wurtzite GaN [P63mc], Mn on Ga's site next to a vacancy of Ga, net spin 2 μB at charge -1 and 3 μB at charge -2
functional: HISS
remark: the spin is unsure; may be a broken-symmetry spin state; such values missed their lab check
Franck–Condon energy EFC in final charge state -1, from the ground-state geometry of initial charge state -2: 0.70 eV
Huang–Rhys factor for lattice relaxation after the charge-state change -2 → -1, evaluated in charge state -1: 16
energy of the effective phonon mode at charge -1, 1D configuration coordinate for the -1/-2 transition: 39 meV
Franck–Condon energy EFC in final charge state -2, from the ground-state geometry of initial charge state -1: 0.74 eV
Huang–Rhys factor for lattice relaxation after the charge-state change -1 → -2, evaluated in charge state -2: 16
energy of the effective phonon mode at charge -2, 1D configuration coordinate for the -1/-2 transition: 41 meV

4H-SiC, Mo interstitial (Mo_i), net spin moment: 2 μB for charge +2, 1 μB for charge +1
functional: HISS
remark: the spin is unsure; such values missed their lab check
Franck–Condon energy EFC in final charge state +2, from the ground-state geometry of initial charge state +1: 0.33 eV
Huang–Rhys factor for lattice relaxation after the charge-state change +1 → +2, evaluated in charge state +2: 4.2
energy of the effective phonon mode at charge +2, 1D configuration coordinate for the +2/+1 transition: 70 meV
Franck–Condon energy EFC in final charge state +1, from the ground-state geometry of initial charge state +2: 0.34 eV
Huang–Rhys factor for lattice relaxation after the charge-state change +2 → +1, evaluated in charge state +1: 4.3
energy of the effective phonon mode at charge +1, 1D configuration coordinate for the +2/+1 transition: 71 meV